Simulation summary

| Formula | System | Theory | Remark | Stable charge state q at E$_{F}$ = E$_{V}$ (In$_{0.5}$Ga$_{0.5}$As) [e] | Favored charge state under n-type-limit conditions, E$_{F}$ = E$_{C}$ of In$_{0.5}$Ga$_{0.5}$As [e] |
|---|---|---|---|---|---|
| regular As-As bond with added O near the interface of Al$_{2}$O$_{3}$ on As-terminated In$_{0.5}$Ga$_{0.5}$As(001) | 1.2 Å into the In0.5Ga0.5As from interface 1, the upper As-terminated (001) face of In0.5Ga0.5As against Al2O3 | HISS | one site in one model; shallow levels aren't counted; the passivant doesn't stay bonded at the defect; the defect moves or rebonds away from this site; includes a wider rearrangement of the stack | 1 | -2 |